GGA-PBEsol gives Hf3ZrGa2C2 in P3m1 a bulk modulus B of 146 GPa. r2SCAN+SOC predicts that SrAuLiSi$_{2}$ in I$\bar{4}$m2, No. 119 has a formation energy from the elements of -0.54 eV per atom. HSE predicts that VNi5 in Cmmm has a near-Fermi-level density of states (DOS, window half-width ≈ 0.2 eV) of 0.565 states/eV per atom. HSE gives Al$_{3}$Ga$_{2}$P$_{3}$Se$_{3}$ in Pmm2, No. 25 a computed VBM–CBM gap of 1.81 eV.